First-principles data

bare Cu(111) surface, surface Cu atom (bonded to 9 Cu, and to I of the adsorbate; level with the adsorbate-free surface's top heavy atom; one of 3 alike) beside reacted HI (split into I (on Cu) and H (on Cu)), at a coverage of 1.14/nm²; PBEsol ΔSCF on r²SCAN+rVV10 geometries (remark: its lab check passed, but had no case like this; other products may be lower); copper 2p3/2 electron binding energy below the Fermi level after calibration against a single experimental peak 932.70 eV; E_B(Cu 2p3/2) − E_B(substrate Cu 2p3/2) -0.11 eV